{"formula": "HfTiO4", "sg": "Pc", "case": "-0.75% uniaxial strain along [001]", "xc": "HSE06", "computed band gap Eg [eV]": 4.9, "observed": "HfTiO4 (orthorhombic, Pbcn): optical gap = 3.42 eV (film, annealed, indirect allowed transition, XPS Hf:Ti 0.38:0.62, optical absorption)"}